Computed values

Q: What does r2SCAN give for monoclinic rubidium lanthanum bismuth sulfide Rb2LaBiS4 (space group P2/m, No. 10)?
A: The formation enthalpy is -1.57 eV per atom.

Task: estimate the r2SCAN result for orthorhombic intermetallic La6Al3Zn2Cd (space group Cmmm, No. 65).
Answer: formation enthalpy -0.36 eV per atom

Task: estimate the vdW-DF3-opt2 result for orthorhombic hafnium monosilicide (HfSi) (space group Cmcm, No. 63) (remark: doubtful: it includes the strain energy of another functional's geometry).
Answer: formation enthalpy -0.80 eV per atom
Measurements on HfSi (Pnma) find a formation enthalpy of -142 kJ/mol, or -0.737 eV/atom (298 K).

Q: What does RPA@r2SCAN give for LaWO4 (space group Cmmm) (remark: doubtful: it includes the strain energy of another functional's geometry)?
A: The formation enthalpy is -2.57 eV per atom.

Q: What does PET-OMAD-S+D3(BJ) (machine-learned potential) give for rhombohedral indium gallium aluminum antimonide In3Ga2Al2Sb7 (space group R3m, No. 160)?
A: The formation enthalpy is -0.01 eV per atom.

Q: What does PET-OMAD-S+D3(BJ) (machine-learned potential) give for orthorhombic Ga6P2As3Sb (space group Pmm2, No. 25)?
A: The formation enthalpy is -0.26 eV per atom.

Task: estimate the PET-OMat-S (machine-learned potential) result for cubic intermetallic RhCuAl2 (space group Fm-3m, No. 225).
Answer: formation enthalpy -0.62 eV per atom

Task: estimate the PBEsol result for tetragonal Cu2CaGeTe4 (space group I-42m, No. 121).
Answer: formation enthalpy -0.34 eV per atom

Task: estimate the PBEsol result for hexagonal intermetallic Zn6InSn (space group P-6m2, No. 187).
Answer: formation enthalpy 0.14 eV per atom

Task: estimate the r2SCAN+D3(BJ) result for Na2HfO3 (space group C2/c).
Answer: formation enthalpy -2.79 eV per atom

Task: estimate the r2SCAN result for tetragonal intermetallic Mg4Zn3In (space group P4/mmm, No. 123).
Answer: formation enthalpy -0.06 eV per atom

Q: What does PBEsol give for hexagonal intermetallic MgAu5 (space group P-62m, No. 189)?
A: The formation enthalpy is -0.26 eV per atom.

Task: estimate the HSE06 result for triclinic ordered LiTlS0.5Te0.5Se (space group P1, No. 1).
Answer: formation enthalpy -0.67 eV per atom

Task: estimate the LDA result for orthorhombic Co2PtNiAlSi (space group I2_12_12_1, No. 24).
Answer: formation enthalpy -0.27 eV per atom

Q: What does r2SCAN give for monoclinic HfSnS2Se2 (space group Pm, No. 6) (remark: doubtful: it includes the strain energy of another functional's geometry)?
A: The formation enthalpy is -1.02 eV per atom.

Task: estimate the r2SCAN+SOC result for Al3GaN2As2 (space group Cmm2) (remark: doubtful: it includes the strain energy of another functional's geometry).
Answer: formation enthalpy -0.60 eV per atom

Task: estimate the LDA result for cubic hafnium tin hydride Hf3SnH (space group Pm-3m, No. 221).
Answer: formation enthalpy -0.44 eV per atom

Q: What does WC give for cubic lithium copper titanium selenide LiCu3TiSe4 (space group P-43m, No. 215)?
A: The formation enthalpy is -0.70 eV per atom.

Q: What does r2SCAN give for cubic cobalt nickel zinc silicide CoNiZnSi (space group F-43m, No. 216) (remark: doubtful)?
A: The formation enthalpy is -0.32 eV per atom.

Q: What does HSE06 give for MgCdHg2S4 (space group Pm)?
A: The formation enthalpy is -0.71 eV per atom.

Task: estimate the r2SCAN result for trigonal lutetium indium aluminum oxide LuInAl2O6 (space group P-3m1, No. 164).
Answer: formation enthalpy -3.04 eV per atom

Task: estimate the r2SCAN result for cubic Ag3SbO4 (space group P-43n, No. 218).
Answer: formation enthalpy -0.64 eV per atom

Q: What does MS-B86bl give for orthorhombic ordered W0.5Mo0.5Si0.5Ge1.5 (space group Amm2, No. 38) (remark: doubtful: it includes the strain energy of another functional's geometry)?
A: The formation enthalpy is -0.17 eV per atom.

Q: What does PBEsol give for tetragonal hafnium germanate (HfGeO4) (space group I-4m2, No. 119)?
A: The formation enthalpy is -2.57 eV per atom.

Task: estimate the PET-MAD-S 1.6 (machine-learned potential) result for monoclinic Zr3Ti6C2N (space group C2/m, No. 12).
Answer: formation enthalpy -0.74 eV per atom

Task: estimate the PBEsol result for hexagonal cobalt carbodiimide (CoCN2) (space group P6_3/mmc, No. 194).
Answer: formation enthalpy 0.22 eV per atom

Task: estimate the HSE06 result for tetragonal titanium vanadium carbide Ti2V2C3 (space group I4/mmm, No. 139) (remark: doubtful: it includes the strain energy of another functional's geometry).
Answer: formation enthalpy -0.73 eV per atom

Q: What does PET-OMAD-S (machine-learned potential) give for tetragonal hafnium platinum gallium antimonide Hf2Pt2GaSb (space group I-42d, No. 122)?
A: The formation enthalpy is -0.96 eV per atom.

Task: estimate the LDA result for monoclinic intermetallic Ti2TaW5 (space group C2/m, No. 12) (remark: doubtful: it includes the strain energy of another functional's geometry).
Answer: formation enthalpy -0.07 eV per atom

Task: estimate the SCAN result for Na2AlI3 (space group Immm).
Answer: formation enthalpy -1.06 eV per atom

Q: What does PBEsol give for TiNi2As2 (space group P-3m1)?
A: The formation enthalpy is -0.53 eV per atom.

Q: What does PBEsol give for HP3-silicon disulfide?
A: The formation enthalpy is -0.66 eV per atom.
When SiS2 (Ibam) is measured, the formation enthalpy is -250.6 kJ/mol (298 K).